Calculated properties

KHoP4O12 (space group C2/c)
functional: r²SCAN
effective electron mass in the b direction: 0.50 mₑ
effective electron mass at 18° to the a direction: 0.52 mₑ
electron effective mass at 18° from c*: 0.56 mₑ

BaCu2GeS4 (space group I-42m)
functional: r²SCAN
ab-plane effective electron mass: 0.41 mₑ
conduction-band effective mass along c: 0.48 mₑ

Ba3Mn2HfO9 (space group P63/mmc)
functional: r²SCAN+U
ab-plane effective electron mass: 44 mₑ
conduction-band effective mass along c: 29 mₑ

NaCaF4 (space group C2/m)
functional: r²SCAN
m_e* along [10−1]: 1.2 mₑ
m_e* along [101]: 22 mₑ
effective electron mass in the b direction: 35 mₑ

Tl2PdPt3S6 (space group P-3m1)
functional: r²SCAN
ab-plane effective electron mass: 0.46 mₑ
conduction-band effective mass along c: 0.26 mₑ

LiTaO3 (space group C2/m)
functional: r²SCAN
effective electron mass along a*: 1.5 mₑ
effective electron mass in the b direction: 2.5 mₑ
conduction-band effective mass along c: 31 mₑ

NaCa2MnBr8 (space group P2/m)
functional: r²SCAN+U+rVV10
effective electron mass in the b direction: 13 mₑ
conduction-band effective mass 2° off the bc-plane normal: 33 mₑ

Sr6Ni5O15 (space group R32)
functional: r²SCAN+U
ab-plane effective electron mass: 8.6 mₑ
conduction-band effective mass along c: 2.7 mₑ

Li6Fe2O7 (space group P-1)
functional: r²SCAN+U
electron effective mass at 10° from c*: 1.4 mₑ
effective electron mass at 18° to the a direction: 6.5 mₑ
effective electron mass at 18° to the b* axis: 20 mₑ

Cl3F (space group Cmc21)
functional: r²SCAN+rVV10
effective electron mass in the b direction: 0.83 mₑ
conduction-band effective mass along c: 1.3 mₑ
electron effective mass along a: 22 mₑ

RbTl2In3Br6 (space group C2/m)
functional: r²SCAN+rVV10
conduction-band effective mass 2° off the bc-plane normal: 0.57 mₑ
effective mass of electrons in the plane perpendicular to that direction: 0.33 mₑ

TlSr2Nb3O10 (space group P4/mmm)
functional: r²SCAN
ab-plane effective electron mass: 0.30 mₑ

CuSb3(PO4)6 (space group R3)
functional: r²SCAN
conduction-band effective mass along c: 42 mₑ

Rb2NiPt2O6 (space group C2/m)
functional: r²SCAN+U
electron mass 16° off the [10−1] direction: 1.1 mₑ
effective electron mass in the b direction: 1.5 mₑ
electron mass 6° off the [101] direction: 6.5 mₑ

pentalithium gallate (space group Pbca)
functional: r²SCAN
effective electron mass in the b direction: 0.57 mₑ
electron effective mass along a: 0.57 mₑ
conduction-band effective mass along c: 0.58 mₑ

lanthanum orthoantimonate (space group P21/c)
functional: r²SCAN
electron m* at 6° relative to the c axis: 0.52 mₑ
effective electron mass in the b direction: 0.54 mₑ
conduction-band effective mass 6° off the bc-plane normal: 0.65 mₑ

C4H3O2N2I (space group P21)
functional: r²SCAN+rVV10
electron effective mass along a: 3.5 mₑ
effective electron mass in the b direction: 12 mₑ

TlHBr2 (space group I4/mcm)
functional: r²SCAN+rVV10
ab-plane effective electron mass: 0.35 mₑ
conduction-band effective mass along c: 0.25 mₑ

SeBr3Cl (space group Pmn21)
functional: r²SCAN+rVV10
electron effective mass along a: 0.63 mₑ
conduction-band effective mass along c: 3.0 mₑ
effective electron mass in the b direction: 32 mₑ

Rb2LaNpTe4 (space group P2/m)
functional: r²SCAN+rVV10
effective electron mass at 2° to the a direction: 0.54 mₑ
effective electron mass in the b direction: 0.64 mₑ
electron effective mass at 2° from c*: 0.77 mₑ

junitoite (CaZn2Si2O7·H2O)
functional: r²SCAN
conduction-band effective mass along c: 0.45 mₑ
electron effective mass along a: 0.46 mₑ
effective electron mass in the b direction: 0.46 mₑ

cadmium pyrovanadate (space group C2/m)
functional: r²SCAN
effective electron mass at 31° to the a direction: 1.2 mₑ
electron effective mass at 31° from c*: 1.9 mₑ
effective electron mass in the b direction: 3.0 mₑ

K2Sc2UTe6 (space group C2/m)
functional: r²SCAN+rVV10
electron effective mass along a: 3.6 mₑ
effective electron mass in the b direction: 6.2 mₑ

Sr2AgO2F (space group R-3m)
functional: r²SCAN
ab-plane effective electron mass: 1.1 mₑ
conduction-band effective mass along c: 0.54 mₑ

Mg3Se2S (space group Immm)
functional: r²SCAN
effective electron mass in the b direction: 0.32 mₑ
electron effective mass along a: 0.33 mₑ
conduction-band effective mass along c: 0.33 mₑ

SnH2I2 (space group C2/m)
functional: r²SCAN+rVV10
effective electron mass in the b direction: 0.29 mₑ
electron mass 12° off the [101] direction: 0.51 mₑ
electron mass 12° off the [10−1] direction: 6.3 mₑ

magnesium tantalate (space group P42/mnm)
functional: r²SCAN
ab-plane effective electron mass: 3.4 mₑ
conduction-band effective mass along c: 0.95 mₑ

Ra2CmO4 (space group Pbam)
functional: r²SCAN
effective electron mass in the b direction: 2.4 mₑ
conduction-band effective mass along c: 3.2 mₑ
electron effective mass along a: 5.5 mₑ

RbCuCrCl6 (space group C2)
functional: r²SCAN+U+rVV10
effective electron mass in the b direction: 8.9 mₑ

Ba4In2Se2S5 (space group P4/mbm)
functional: r²SCAN+rVV10
ab-plane effective electron mass: 0.50 mₑ
conduction-band effective mass along c: 0.32 mₑ

CsCo2RhCl8 (space group R-3)
functional: r²SCAN+U+rVV10
ab-plane effective electron mass: 13 mₑ
conduction-band effective mass along c: 17 mₑ

Rb5ErHfMo6O24 (space group R-3c)
functional: r²SCAN
ab-plane effective electron mass: 3.4 mₑ
conduction-band effective mass along c: 6.8 mₑ